First-principles data

We ran PET-OMat-S (machine-learned potential) on CuS (Fm-3m, no. 225) and found that its energy per atom referenced to the P42/mmc structure is 49.82 meV atom⁻¹.

We ran PBE on rock salt ZnO (initial space group C2/c) and found that its energy per atom referenced to the P42/mmc structure is -164.5 meV atom⁻¹.